Ag2BeSiTe4 (I-4)
functional: r2SCANh, of the electrons alone, at long wavelengths
birefringence: 0.034
refractive index: 2.870